First-principles data

- otherwise bromine-covered silicon (001)-(2×1) surface, reaction Ge2H6(g) → GeH3* + GeH3* (dissociative adsorption) at the two atoms of one dimer (bare Si and bare Si), 2.36 nm² cell: rev-vdW-DF2//r2SCAN+rVV10 (remark: not checked against measurements) adsorption energy before reaction (negative if bound) -0.72 eV, reaction energy (from the separated reactants to the product) -2.25 eV